Task: estimate the r²SCAN ΔSCF on r²SCAN+rVV10 geometries result for a Nb atom (bonded to 5 Cl, and to O of the surface) of intact adsorbed NbCl5 on (0001) face of ruthenium with 25% of its hcp hollows filled by oxygen in a 2×2 superstructure (coverage 0.99 per nm²) (remark: not checked against measurements; less sure for a transition metal in a compound).
Answer: XPS chemical shift of Nb 3d5/2 vs. Nb bonded to 5 Cl in NbCl5(g) (adsorbate-free surface work function added) -4.48 eV, Nb 3d5/2 binding-energy shift excluding final-state relaxation, with the pre-adsorption surface work function added (reference: Nb bonded to 5 Cl in gas-phase NbCl5) -1.05 eV and final-state (FS) term of the Nb 3d5/2 CLS (ref. Nb bound to 5 Cl in NbCl5 gas, adsorbate-free surface WF added) -3.43 eV